With DFT-HSE06, we obtain for D03 Fe3Si a net moment of 2.0 μB/atom. Experimentally, it has a saturation moment per atom of 1.27 μB (D0_3, 6.5 K, bulk, prepared at 800 C).
With vdW-DF, we obtain for tetragonal BaYCrNiO5 (P4mm) a net moment of 0.3 μB/atom.
Calculations on cubic Y4Ir7Si6 (Im-3m) with DFT-PBEsol (remark: without LO-TO splitting) yield a top optical phonon of 369 cm-1.
With DFT-HSE06, we obtain for orthorhombic Tl2AgSb (Amm2) a density of states within about 0.2 eV of the Fermi level of 0.254 states/eV per atom.